Sr$_{3}$AsBrCl$_{2}$ in P4/mmm | r2SCAN+rVV10 | Cl 3p electron count per atom (filled states) 5.8 | occupied Cl 3p band center relative to the valence band maximum -4.41 eV
YFeB$_{2}$ in Pnma | r²SCAN | avg. Bader charge (Y) 1.61 e | avg. Bader charge (Fe) 0.11 e | avg. Bader charge (B) -0.86 e
ScTiCu in P4/nmm | r²SCAN | bulk modulus B 97 GPa
K$_{3}$NpO$_{2}$F$_{5}$ in I4$_{1}$/amd | r²SCAN | spacing between the uppermost valence band and the next one of like spin 0.00 eV | energy offset to the valence-band maximum of the other spin channel 1.20 eV
Ni$_{2}$CoTi$_{3}$(PO$_{4}$)$_{6}$ in P1 | r2SCAN+U | m$_{e}$* (2° from [111]) 14 m_0 | m$_{e}$* (18° from [1$\bar{1}$0]) 41 m_0 | m$_{e}$* (12° from [10$\bar{1}$]) 45 m_0
Li$_{3}$PaU$_{2}$S$_{6}$ in C2/m | r²SCAN | avg. Bader charge (Li) 0.91 e | avg. Bader charge (Pa) 2.02 e | avg. Bader charge (U) 1.79 e | avg. Bader charge (S) -1.39 e
SrMgAg2Ga in Imm2 | r²SCAN | reflectivity at 450 nm 63 % | reflectivity at 550 nm 71 % | reflectivity at 633 nm 74 % | reflectivity at 650 nm 75 %
Y2VNi9 in P4/mmm | r²SCAN | Y 4d electron count per atom (filled states) 2.6 | centre of gravity of the occupied Y 4d states with respect to the Fermi energy -2.68 eV | V 3d electron count per atom (filled states) 3.9 | centre of gravity of the occupied V 3d states with respect to the Fermi energy -2.71 eV | Ni 3d electron count per atom (filled states) 8.9 | centre of gravity of the occupied Ni 3d states with respect to the Fermi energy -1.79 eV
FeAu8 in I4/mmm | r²SCAN | resistivity × MFP, worst axis 16.4 ×10⁻¹⁶ Ω m²
TbNi5Ge3 in Pnma | r²SCAN | V/N 14 A^3/atom
YSc$_{5}$Ni$_{6}$ in Cmmm | r²SCAN | plasma energy ħω_p 5.63 eV | root mean square (RMS) electron velocity on the Fermi surface 5.51 ×10⁵ m/s | bulk resistivity × electron mean free path 8.74 ×10⁻¹⁶ Ω m² | minimum plasma energy ħω_p 5.50 eV | maximum plasma frequency 5.73 eV | resistivity × MFP along the best axis 8.52 ×10⁻¹⁶ Ω m²
BaSrSiSe$_{4}$ in P2$_{1}$/m | r2SCAN+rVV10 | b-axis hole mass m$_{h}$,b 0.30 m_0 | hole mass m$_{h}$ at 20 degrees from [101] 2.9 m_0 | hole mass m$_{h}$ at 5 degrees from [10$\bar{1}$] 6.7 m_0
SmPd3S4 in Pm-3n | r²SCAN | Im ε$_{inter}$ at ħω = 0.5 eV 23 | Im ε$_{inter}$ at ħω = 0.75 eV 7.4 | Im ε$_{inter}$ at ħω = 1 eV 2.4 | Im ε$_{inter}$ at ħω = 1.25 eV 5.7 | Im ε$_{inter}$ at ħω = 1.5 eV 6.2 | Im ε$_{inter}$ at ħω = 2 eV 16
CuMnBr$_{5}$ in C2/c | r2SCAN+U+rVV10 | site-projected magnetic moment of Cu -0.49 μB | site-projected magnetic moment of Mn 4.09 μB
Pt2InBi in P-6m2 | r²SCAN | Bi 6s electron count per atom (filled states) 1.8 | centre of gravity of the occupied Bi 6s states with respect to the Fermi energy -11.04 eV | Bi 6p electron count per atom (filled states) 3.0 | centre of gravity of the occupied Bi 6p states with respect to the Fermi energy -3.81 eV
NiV$_{2}$O$_{6}$ (nickel metavanadate) in C2/c | r2SCAN+U shifted to the HSE06 gap | direct absorption edge (α = 1 μm⁻¹) 3.94 eV | theoretical onset energy in excess of the band gap E$_{g}$ 0.02 eV | direct absorption edge (α = 10 μm⁻¹) 4.08 eV | direct-transition absorption coefficient α(589 nm) 0.00 per μm | ideal PCE at 0.5 μm absorber thickness (direct transitions only) 0.1 %